Computed values

PET-MAD (a learned potential) run on O2 on Tc(0001) precovered with 1/2 ML O under -4.9% strain finished: barrier to O2 dissociation = 0.00 eV, energy change on dissociative chemisorption of O2 = -7.86 eV
r2SCAN (VASP) run on O2 on 1 ML Pt/Re(0001) (clean surface) finished: barrier to O2 dissociation = 0.27 eV, energy change on dissociative chemisorption of O2 = -1.05 eV, work function prior to adsorption of O2 = 4.98 eV